Simulation summary

Crystal & Space group & System & Method & Remark & Equilibrium activation energy of diffusion by Ni vacancies, from its most stable site (Ni-rich) [eV] & Equilibrium activation energy of diffusion by Ni vacancies, from its most stable site (Al-rich) [eV] \\
\hline
Ni$_2$Al$_3$ & P-3m1, no. 164 & solute Si atoms, chemical potentials bounded by the elemental phases or spontaneous vacancy formation, competing compounds not considered & PBEsol on r²SCAN geometries & the same calculation in r2SCAN missed its lab check; this route is in doubt & 7.38 & 3.23 \\
NiAl & Pm-3m & dissolved Bi, rich limits set by the pure elements or spontaneous vacancies, ignoring other compounds & PBEsol on r²SCAN geometries & the same calculation in r2SCAN missed its lab check; may not be converged with the cell's size; this route is in doubt & 6.08 & 2.73 \\